DFT results

Within HSE06, B on Ge's site next to S on Ge's site in diamond-cubic Ge [Fd-3m] (at the measured lattice, charge +1, C3v symmetry) is found to have a mean bond length d_B–Ge from the defect B to its 3 nearest Ge atoms (64-atom host supercell, 1×1×1 k-mesh) of 2.089 angstrom and a mean bond length d_S–Ge from the defect S to its 3 nearest Ge atoms (64-atom host supercell, 1×1×1 k-mesh) of 2.422 angstrom.